First-principles data

GeSi4C in Imm2, neutral Si vacancy (site 1 of 4), 30-atom cell, from the pure elements | DFT (PBEsol) | formation energy: 0.8 eV